Calculated properties

When the gas-phase ligand exchange RuHCl3 + BH3 → RuH2Cl2 + BH2Cl is calculated with CCSD(T)//ωB97X-D3(BJ) (remark: not checked against measurements; a ground state's spin is unsure), the enthalpy change from reactants to products at 298 K is -95.4 kJ mol⁻¹.
We ran ωB97M-V//ωB97X-D3(BJ) on the gas-phase ligand exchange Cu(dmap)2 + Al(CH3)2Cl → Cu(dmap)Cl + Al(dmap)(CH3)2 (dmap: 1-dimethylamino-2-propoxide) (remark: not checked against measurements) and found that its enthalpy change from reactants to products at 298 K is -66.8 kJ mol⁻¹, its Gibbs free energy of reaction at 100 °C and 1 bar is -70.0 kJ mol⁻¹, its Gibbs free energy of reaction at 200 °C and 1 bar is -71.7 kJ mol⁻¹, its Gibbs free energy of reaction at 300 °C and 1 bar is -73.6 kJ mol⁻¹ and its Gibbs free energy of reaction at 400 °C and 1 bar is -75.6 kJ mol⁻¹.
We ran r2SCAN-D4//ωB97X-D3(BJ) on the gas-phase protolysis Co(acac)2 + H2O2 → Co(acac)(OOH) + Hacac (Hacac: acetylacetone (enol), acac: acetylacetonate) (remark: the same calculation in ωB97M-V missed its lab check on transition metals' reaction enthalpies) and found that its enthalpy change from reactants to products at 298 K is 87.7 kJ mol⁻¹.
We ran ωB97M-V//ωB97X-D3(BJ) on the gas-phase reaction of the precursor Rh(acac)(cod) with the co-reactant CH₃CH₂I, giving Rh(C₂H₅)(acac)(cod)I by oxidative addition (acac: acetylacetonate, cod: 1,5-cyclooctadiene) (remark: this method missed its lab check on transition metals' reaction enthalpies) and found that its enthalpy change from reactants to products at 298 K is 3.6 kJ mol⁻¹, its Gibbs free energy of reaction at 100 °C and 1 bar is 73.5 kJ mol⁻¹, its Gibbs free energy of reaction at 200 °C and 1 bar is 92.5 kJ mol⁻¹, its Gibbs free energy of reaction at 300 °C and 1 bar is 111.4 kJ mol⁻¹ and its Gibbs free energy of reaction at 400 °C and 1 bar is 130.2 kJ mol⁻¹.
We ran ωB97M-V//ωB97X-D3(BJ) on the gas-phase reaction Mo(MeCp)(CO)(NO) + SiF(OH)(OSiH3)2 → MoH(OSiF(OSiH3)2)(MeCp)(CO)(NO) (second reactant: a molecular model of a silanol beside a fluoride; surface modeled: silica) (remark: not checked against measurements; the path may end in a higher isomer of the product) and found that its enthalpy change from reactants to products at 298 K is -133.7 kJ mol⁻¹, its Gibbs free energy of reaction at 100 °C and 1 bar is -48.1 kJ mol⁻¹, its Gibbs free energy of reaction at 200 °C and 1 bar is -24.7 kJ mol⁻¹, its Gibbs free energy of reaction at 300 °C and 1 bar is -1.4 kJ mol⁻¹ and its Gibbs free energy of reaction at 400 °C and 1 bar is 21.7 kJ mol⁻¹.
We ran CCSD(T)//ωB97X-D3(BJ) on the gas-phase ligand exchange WH(O)2Cl + SiH4 → WH2(O)2 + SiH3Cl (remark: not checked against measurements) and found that its enthalpy change from reactants to products at 298 K is 69.0 kJ mol⁻¹.
When the gas-phase protolysis RhCp(CO)2 + CH3C(O)OH → Rh(CH3C(O)O)(CO)2 + CpH is calculated with CCSD(T)//ωB97X-D3(BJ) (remark: the same calculation in ωB97M-V missed its lab check on transition metals' reaction enthalpies), the enthalpy change from reactants to products at 298 K is 65.7 kJ mol⁻¹.
We ran ωB97M-V//ωB97X-D3(BJ) on the gas-phase ligand exchange AlH(CH3)Cl + SiH4 → AlH2Cl + SiH3CH3 (remark: not checked against measurements) and found that its enthalpy change from reactants to products at 298 K is 8.9 kJ mol⁻¹, its Gibbs free energy of reaction at 100 °C and 1 bar is 10.3 kJ mol⁻¹, its Gibbs free energy of reaction at 200 °C and 1 bar is 10.2 kJ mol⁻¹, its Gibbs free energy of reaction at 300 °C and 1 bar is 10.1 kJ mol⁻¹ and its Gibbs free energy of reaction at 400 °C and 1 bar is 9.9 kJ mol⁻¹.
When the gas-phase ligand scrambling AlH(C₂H₅)₂ + AlH₃ → 2 AlH₂(C₂H₅) is calculated with PBE0-D3(BJ)//ωB97X-D3(BJ) (remark: not checked against measurements), the enthalpy change from reactants to products at 298 K is -0.3 kJ mol⁻¹.
When the gas-phase abstraction Cu(hfac)(vtms) + H → Cu(Si(CH2)(CH3)2(CHCH2))(hfac) + H2 (hfac: hexafluoroacetylacetonate, vtms: vinyltrimethylsilane, SiC5H12) is calculated with PW6B95-D3(BJ)//ωB97X-D3(BJ) (remark: the same calculation in ωB97M-V missed its lab check on transition metals' reaction enthalpies), the enthalpy change from reactants to products at 298 K is -15.0 kJ mol⁻¹.
We ran PBE0-D3(BJ)//ωB97X-D3(BJ) on the gas-phase ligand exchange SiHBr3 + BH3 → SiH2Br2 + BH2Br (remark: not checked against measurements) and found that its enthalpy change from reactants to products at 298 K is -5.8 kJ mol⁻¹.
We ran ωB97M-V//ωB97X-D3(BJ) on the gas-phase protolysis SiF4 + HBr → SiBrF3 + HF and found that its enthalpy change from reactants to products at 298 K is 64.6 kJ mol⁻¹, its Gibbs free energy of reaction at 100 °C and 1 bar is 60.7 kJ mol⁻¹, its Gibbs free energy of reaction at 200 °C and 1 bar is 59.5 kJ mol⁻¹, its Gibbs free energy of reaction at 300 °C and 1 bar is 58.2 kJ mol⁻¹ and its Gibbs free energy of reaction at 400 °C and 1 bar is 56.9 kJ mol⁻¹.
We ran PBE0-D3(BJ)//ωB97X-D3(BJ) on the vapor-phase ligand metathesis of SnH₂(CH₃)₂ with BH₃ giving SnH₃(CH₃) and BH₂CH₃ (remark: not checked against measurements) and found that its enthalpy change from reactants to products at 298 K is -36.9 kJ mol⁻¹.
When gas-phase abstraction from SiH₃N(CH₃)₂ by atomic bromine to form SiH₃N(CH₂)(CH₃) and HBr is calculated with PBE0-D3(BJ)//ωB97X-D3(BJ), the enthalpy change from reactants to products at 298 K is 11.3 kJ mol⁻¹.
When the gas-phase silylation MoO2I2 + Si2Cl6 → MoO2(SiCl3)I + SiCl3I is calculated with r2SCAN-D4//ωB97X-D3(BJ) (remark: not checked against measurements; a species has a lower, rearranged form), the enthalpy change from reactants to products at 298 K is 58.0 kJ mol⁻¹.
When ZrF₄ + Si₂Cl₆ → Zr(SiCl₃)F₃ + SiCl₃F (silylation, gas phase) is calculated with PW6B95-D3(BJ)//ωB97X-D3(BJ) (remark: not checked against measurements; an atom bridges the metal and another atom in the product), the enthalpy change from reactants to products at 298 K is 69.4 kJ mol⁻¹.
When the gas-phase protonolysis Si(CH₃)₂(N(CH₃)₂)(NH₂) + NH₃ → Si(CH₃)(N(CH₃)₂)(NH₂)₂ + CH₄ is calculated with PBE0-D3(BJ)//ωB97X-D3(BJ), the enthalpy change from reactants to products at 298 K is -65.1 kJ mol⁻¹.
When the gas-phase oxygen transfer Mo(EtCp)2 + N2O → MoO(EtCp)2 + N2 is calculated with r2SCAN-D4//ωB97X-D3(BJ) (remark: the same calculation in ωB97M-V missed its lab check on transition metals' reaction enthalpies), the enthalpy change from reactants to products at 298 K is -333.5 kJ mol⁻¹.
We ran ωB97M-V//ωB97X-D3(BJ) on the gas-phase reaction HfFI₃ + HI → HfI₄ + HF (remark: this method missed its lab check on transition metals' reaction enthalpies) and found that its enthalpy change from reactants to products at 298 K is 43.8 kJ mol⁻¹, its Gibbs free energy of reaction at 100 °C and 1 bar is 53.3 kJ mol⁻¹, its Gibbs free energy of reaction at 200 °C and 1 bar is 56.4 kJ mol⁻¹, its Gibbs free energy of reaction at 300 °C and 1 bar is 59.5 kJ mol⁻¹ and its Gibbs free energy of reaction at 400 °C and 1 bar is 62.8 kJ mol⁻¹.
When the gas-phase reaction of NiCl₂ with GeH₄ giving the oxidative-addition product NiH(GeH₃)Cl₂ is calculated with r2SCAN-D4//ωB97X-D3(BJ) (remark: the same calculation in ωB97M-V missed its lab check on transition metals' reaction enthalpies; spin-contaminated; a species has a lower, rearranged form), the enthalpy change from reactants to products at 298 K is 105.4 kJ mol⁻¹.
We ran r2SCAN-D4//ωB97X-D3(BJ) on Ti(CH₃)Cl₃ + SiH₃N(CH₃)₂ → Ti(N(CH₃)₂)(CH₃)Cl₂ + SiH₃Cl (ligand exchange, gas phase) (remark: not checked against measurements) and found that its enthalpy change from reactants to products at 298 K is 7.2 kJ mol⁻¹.
We ran PW6B95-D3(BJ)//ωB97X-D3(BJ) on the vapor-phase ligand metathesis of HfF₄ with SnCl₄ giving HfClF₃ and SnCl₃F (remark: not checked against measurements) and found that its enthalpy change from reactants to products at 298 K is 52.8 kJ mol⁻¹.
When the gas-phase ligand scrambling BH(CH₃)₂ + BH₃ → 2 BH₂CH₃ is calculated with r2SCAN-D4//ωB97X-D3(BJ) (remark: not checked against measurements), the enthalpy change from reactants to products at 298 K is -1.5 kJ mol⁻¹.
When the gas-phase silylation Co(tmeda)Cl2 + SiHCl3 → Co(SiCl3)(tmeda)Cl + HCl (tmeda: tetramethylethylenediamine) is calculated with PBE0-D3(BJ)//ωB97X-D3(BJ) (remark: not checked against measurements), the enthalpy change from reactants to products at 298 K is 90.0 kJ mol⁻¹.
We ran CCSD(T)//ωB97X-D3(BJ) on the vapor-phase ligand metathesis of MoOF₄ with SiH₂I₂ giving MoOF₃I and SiH₂FI (remark: not checked against measurements) and found that its enthalpy change from reactants to products at 298 K is -39.0 kJ mol⁻¹.
When the vapor-phase ligand metathesis of SiH₂ClCH₂CH₃ with Zn(C₂H₅)₂ giving SiH₂(CH₂CH₃)₂ and Zn(C₂H₅)Cl is calculated with PW6B95-D3(BJ)//ωB97X-D3(BJ) (remark: not checked against measurements), the enthalpy change from reactants to products at 298 K is -68.8 kJ mol⁻¹.
When the gas-phase reaction SiH₂I₂ + (CH₃)₃CNH₂ → SiH₂INHC(CH₃)₃ + HI is calculated with ωB97M-V//ωB97X-D3(BJ), the enthalpy change from reactants to products at 298 K is 5.3 kJ mol⁻¹, the Gibbs free energy of reaction at 100 °C and 1 bar is 15.2 kJ mol⁻¹, the Gibbs free energy of reaction at 200 °C and 1 bar is 18.2 kJ mol⁻¹, the Gibbs free energy of reaction at 300 °C and 1 bar is 21.1 kJ mol⁻¹ and the Gibbs free energy of reaction at 400 °C and 1 bar is 23.9 kJ mol⁻¹.
When the gas-phase protolysis MoI4 + HN(CH3)2 → Mo(N(CH3)2)I3 + HI is calculated with ωB97M-V//ωB97X-D3(BJ) (remark: this method missed its lab check on transition metals' reaction enthalpies), the enthalpy change from reactants to products at 298 K is 7.4 kJ mol⁻¹, the Gibbs free energy of reaction at 100 °C and 1 bar is 7.5 kJ mol⁻¹, the Gibbs free energy of reaction at 200 °C and 1 bar is 7.3 kJ mol⁻¹, the Gibbs free energy of reaction at 300 °C and 1 bar is 7.0 kJ mol⁻¹ and the Gibbs free energy of reaction at 400 °C and 1 bar is 6.5 kJ mol⁻¹.
When the gas-phase reaction HfCl₃I + HI → HfCl₂I₂ + HCl is calculated with PBE0-D3(BJ)//ωB97X-D3(BJ) (remark: the same calculation in ωB97M-V missed its lab check on transition metals' reaction enthalpies), the enthalpy change from reactants to products at 298 K is 13.0 kJ mol⁻¹.
We ran PBE0-D3(BJ)//ωB97X-D3(BJ) on the vapor-phase protolysis ZnCl₂ + (CH₃)₂NNH₂ -> Zn(CH₃N(CH₃)NH)Cl + HCl and found that its enthalpy change from reactants to products at 298 K is 103.5 kJ mol⁻¹.
When the gas-phase oxidative addition MoI4 + H2O → MoH(OH)I4 is calculated with r2SCAN-D4//ωB97X-D3(BJ) (remark: the same calculation in ωB97M-V missed its lab check on transition metals' reaction enthalpies), the enthalpy change from reactants to products at 298 K is 77.8 kJ mol⁻¹.
When the vapor-phase ligand metathesis of TaH₂(CH₃)Cl₂ with AlH₃ giving TaH₃Cl₂ and AlH₂(CH₃) is calculated with r2SCAN-D4//ωB97X-D3(BJ) (remark: not checked against measurements), the enthalpy change from reactants to products at 298 K is 1.8 kJ mol⁻¹.